ordered Hf0.5Ti0.5O3 (space group Pm, No. 6)
functional: DFT-r2SCAN
remark: doubtful: it includes the strain energy of another functional's geometry
formation energy: -2.4 eV/atom